Simulation summary

PtSiS (P213), temperature: 900, bands: hse06, carriers: holes, doping: 19; r²SCAN's bands fitted to HSE06's (with spin-orbit coupling); HSE06 band gap of the underlying bands, including spin–orbit coupling: 1.97 eV
Mg3Si(BO3)2(CO3)2 (R-3); hybrid DFT (HSE06); calculated electronic band gap: 6.97 eV
AcTaO4 (P21/c), temperature: 300; DFT (r2SCAN); lattice thermal conductivity along [001] at 300 K obtained by solving the BTE with r2SCAN force constants: 1.29 W/m-K
Cs3Bi2V3O12 (C2/c), (110) slab; DFT (r2SCAN); surface energy per unit area: 0.31 J m-2
Cs2SeO4 (Pnma); hybrid DFT (HSE06); net magnetic moment μ: 0.00 μB per atom
TaCoZn2 (Fm-3m); DFT (r2SCAN); ΔEf: 0.19 eV per atom
Cu3SbTe2Br2 (Pmma); HSE06+D3; calculated electronic band gap: 0.00 eV
Cu2In3Ge (P-4m2); DFT (r2SCAN); Fermi velocity (RMS average): 10.53 10⁵ m/s; Drude plasma frequency for E ∥ a: 7.05 eV; b-axis plasma frequency: 7.05 eV; intraband plasma frequency for c-axis polarisation: 6.41 eV
Ti2Fe4GaAs (P4/mmm); DFT (r2SCAN); cell volume per atom: 11.8 A^3/atom
c-BAs, (311) slab; DFT (r2SCAN) (remark: may be polar); surface energy per unit area: 1.94 J m-2
Ti3W4C7 (R-3m), spin-orbit: if heavy; the Boltzmann equation for a metal (r²SCAN, scaled by Ziman's formula, with PBEsol's spin-orbit correction); ρph(77 K) from Ziman's formula (r2SCAN, with any SOC correction): 2.39 μΩ cm
FeGa3 (P4_2/mnm), (101) slab, non-spin-polarized; DFT (r2SCAN) (remark: may be polar); surface energy per unit area: 1.61 J m-2
Ti2Ta2N5 (C2/m); DFT (r2SCAN); calculated electronic band gap: 0.00 eV
NaGaGeAs2 (R3m), temperature: 300; Boltzmann equation in r²SCAN+rVV10; mean κ_lat at T = 300 K obtained by solving the phonon Boltzmann equation with r2SCAN force constants: 5.18 W/m-K; minimum over directions of the lattice thermal conductivity (LTC) at 300 K using r²SCAN with a dispersion correction: 1.88 W/m-K; κ_lat anisotropy (most conductive over least conductive direction) at T = 300 K in r2SCAN with a dispersion correction: 3.6; r2SCAN+vdW average phonon linewidth-to-frequency ratio at 300 K: 1.5 %; relative coherence contribution to the lattice thermal conductivity at 300 K (BTE, r2SCAN): 1.70 %
PbGa2O5 (Cmcm); hybrid DFT (HSE06); calculated Eg (direct): 2.58 eV; crystallographic density Dx: 7.14 g/cm³; E_hull (compound itself excluded from the hull): 86 meV per atom
Zr10Al9C16 (P63/mmc); DFT-PBEsol; net magnetic moment μ: 0.00 μB per atom